Calculated properties

AgTlTe (Pnma) by MACE-MPA-0 (machine-learned potential) => Voigt–Reuss–Hill shear modulus 8.35 GPa, E$_{VRH}$ 22.98 GPa, isotropic Poisson ratio (VRH) 0.376, longitudinal sound speed in the polycrystalline material 2.256 km s⁻¹, polycrystalline shear wave velocity 1.004 km s⁻¹, elastic Debye temperature θ$_D$ 109.3 K
TiSi (titanium monosilicide) (No. 65), at 5 GPa by PET-OMat-S (machine-learned potential) => lowest zone-centre optic mode frequency (negative when imaginary) 172.8 1/cm
CIn$_2$S (No. 160) by HSE03 => calculated electronic band gap 0.33 eV
Ni-In-Sn compound Ni$_2$InSn (No. 225) by DFT-PBE (remark: without LO-TO splitting) => highest phonon wavenumber at q = 0 (without LO–TO splitting) 152 1/cm
ilmenite-type zinc metagermanate by HSE06@PBE => calculated direct band gap 4.049 eV
lead cadmium selenide (PbCd$_4$Se$_5$) (No. 12) by DFT-PBEsol => mean atomic volume 23.3 Å3/atom
FeSTe (No. 31), +6.75% shear strain between [001] and [100] by PET-OMat-S+D3(BJ) (machine-learned potential) (remark: without LO-TO splitting) => highest phonon wavenumber at q = 0 (without LO–TO splitting) 356 1/cm
F$_8$GeSnSr$_2$ (No. 99) by HSE06@PBE => calculated direct band gap 4.611 eV